RPBE on r2SCAN geometries gives platinum impurity atoms dissolved in TiSi (Pnma) (element-rich limits at μ_i = μ_i(pure element) or where a vacancy formation energy reaches zero, other compounds neglected) (remark: the same calculation in r2SCAN missed its lab check; this route is in doubt) an equilibrium E_a for Si-vacancy-assisted diffusion from the ground-state site, Ti-rich of 3.76 eV and an activation energy for Si-vacancy-mediated diffusion at equilibrium under Si-rich conditions, referenced to the most stable site of 5.28 eV.
HSE06 hybrid DFT predicts that interstitial H in amorphous In-Ge oxide (In:Ge = 5:1) (mean over sites) (remark: a learned potential made the glass; not checked against measurements; in r2SCAN it would probably ionise first at some sites) has a lowest barrier for a single H hop between metal atoms, charge state -1 of 0.80 eV.
TASK on r2SCAN geometries gives cubic BN (F-43m) with Ge at 1.56% of the N positions and a dopant density of 1.3 × 10²¹ /cm³ (neutral dopant in a 3m configuration, repeated periodically, cell clamped at the dopant-free r2SCAN lattice, SO coupling ignored) (remark: not checked against measurements; another form is close in energy, and other methods may prefer it) a v_VB/v_VB,0 after unfolding, at the one-hole-per-dopant energy of 0.85, a percentage of spectral weight left in the unfolded valence band at the level reached if each dopant contributed one hole of 83 %, a share of the band on Ge in the valence band at the level that one hole per dopant would reach of 1.1 % and a percentage of valence-band character on the replaced atom in the pristine host at the Fermi energy set by one hole per dopant of 1.3 %.
rev-vdW-DF2 predicts that the reaction Ta(HN(CH3)2)(N(CH3)2)2(NH)* → Ta(N(CH3)2)2(NH)* + HN(CH3)2* on N-terminated ε-TaN(10-11) (remark: this method missed its lab check) has an E_TS − E_IS, with the adsorbed reactant as initial state of 0.42 eV.
HSE06-D3(BJ)//r2SCAN+rVV10 gives the etch step *Zr + *OH + HF(g) + NH3(g) → *Zr-F + H2O(g) + NH3(g) (HF turning OH into H2O, with NH3 as the proton's relay) on hydroxylated monoclinic ZrO2(-111), with 2.3 terminal OH, 2.3 bridging OH and 2.3 H2O per nm² (1.33 nm² cell) (remark: not checked against measurements; a better way to the gas may need less; a higher saddle may lie on the way; the saddle covers only a later part of the step) an overall E_a (max. rise from any state to a later one, incl. desorption) of 1.87 eV.
rev-vdW-DF2 with HSE06 band edges gives the Crᵢ defect in GaAlSb₂ (P4̄m2) (ordered alloy, elemental reference states for all atomic chemical potentials) (remark: a lower state may be missing; not checked against measurements) a ΔH_f (E_F = E_VBM + E_g/2) of 2.05 eV and a most stable charge state with the Fermi level at midgap of 1 e.
r2SCAN meta-GGA predicts that cobalt impurity atoms dissolved in Mo₃Si (Pm3̄n) (element-rich limits at μ_i = μ_i(pure element) or where a vacancy formation energy reaches zero, other compounds neglected) (remark: not checked against measurements) has a Q_int (equilibrium, Mo-rich, from the most stable site) of 5.17 eV and a Q_int (equilibrium, Si-rich, from the most stable site) of 4.67 eV.
ωB97X-D3(BJ) gives gaseous Si(N(CH3)2)(NH2)3 a dipole moment μ of 0.53 D.
r2SCAN+rVV10 gives rock salt Zn0.67Mg0.33O with Se on 2.08% of the anion sites (zero external stress, random alloy modelled by one Zn₃₂Mg₁₆O₄₇Se SQS) a Zn effective coordination number of 5.8, a mean bond length around Zn of 2.134 Å, a Mg effective coordination number of 6.0, a mean bond length around Mg of 2.109 Å, an O effective coordination number of 5.9 and a mean bond length around O of 2.122 Å.
rev-vdW-DF2 predicts that H abstraction from N₂H₄* forming NH₂NH* and H* on Mo(321) functionalized with 1.8 acac per nm² (1.67 nm² cell, acac: acetylacetonate) (remark: this method missed its lab check on clean surfaces' barriers; the layer has a lower arrangement that the search missed; the clean surface's cell may differ in width) has a transition-state destabilisation relative to the clean surface, both energies referenced to the gas (positive = less stable) of 0.03 eV.
HSE06 on r2SCAN geometries predicts that an O atom (bonded to 3 Ga; to 2 Ga and 1 Zn without the defect; 3.83 Å from the defect) at an O vacancy holding one H (charge -1; as H on metal; the missing O was bonded to 2 Ga and 1 Zn; nearest metals Ga at 1.4 Å, Ga at 1.8 Å, Zn at 2.8 Å, Ga at 3.2 Å and Ga at 3.3 Å) in gallium zinc oxide (amorphous, 5 Ga per 1 Zn) (remark: such values missed their lab check; a learned potential made the glass; metals trap two of the electrons; the sign means little, as η is near 1) has an oxygen-17 quadrupolar coupling C_Q of 5.13 MHz.
RPBE//rev-vdW-DF2 gives the reaction SiH3Cl* → SiH3* + Cl* on Si-terminated NbSi2(10-12) precovered with 7.8 CH3O per nm² (1.53 nm² cell) (remark: the surface itself rearranges; an adsorbed state may be short-lived; it may split as it lands; the saddle has no imaginary mode on a rigid slab; the layer rearranges into a higher form than its reference, and a lower one may exist; the barrier may be too low, as DFT didn't follow the whole path; the reactant is unbound in this method, so this means little) an E_TS − E_IS, with the adsorbed reactant as initial state of 2.94 eV.